Within optB88-vdW//rev-vdW-DF2, the reaction Ir(cod)(Cp)* → Ir(cyclo[CCH2CH2CHCHCH2CH2CH])(Cp)* + H* on Ir(111) precovered with 5.6 CO per nm² (1.61 nm² cell, cod: 1,5-cyclooctadiene) (remark: the same calculation in rev-vdW-DF2 missed its lab check on clean surfaces' barriers; any barrier to entering the layer is left out) is found to have an energy of the transition state relative to the gas-phase reactant of -0.45 eV.
chd* → cyclo[CH$_2$CHCHCHCHCH]* + H* over ruthenium (0001) precovered with 7.9 CO adsorbates per nm² (1.02 nm² cell, chd: 1,3-cyclohexadiene) was studied in RPBE//rev-vdW-DF2 (remark: any barrier to entering the layer is left out), where its energy of the transition state relative to the gas-phase reactant equals 1.54 eV.
Within RPBE//rev-vdW-DF2, the bond-breaking step MoOCl$_4$* → MoCl$_4$* + O* on chlorine-precovered molybdenum (321), 7.2 Cl nm⁻² (lateral cell area: 1.11 nm²) (remark: the layer rearranges into a higher form than its reference, and a lower one may exist; any barrier to entering the layer is left out; further bonds break past the saddle) is found to have an energy of the transition state relative to the gas-phase reactant of 0.89 eV.
the reaction Rh(EtCp)(chd)* → Rh(EtCp)* + chd* on Rh(211) precovered with 7.9 NH per nm² (1.78 nm² cell, chd: 1,3-cyclohexadiene) was studied in rev-vdW-DF2 (remark: this method missed its lab check on clean surfaces' barriers; any barrier to entering the layer is left out), where its energy of the transition state relative to the gas-phase reactant equals 0.02 eV.